Y₄Bi₃Sb in Pm3̄m, No. 221; r2SCAN+rVV10; density 7.46 g cm⁻³; decomposition energy (negative if stable) 3 meV atom⁻¹; cohesive energy per atom 4.68 eV atom⁻¹; total density of states (TDOS) at E_F 0.10 per eV per atom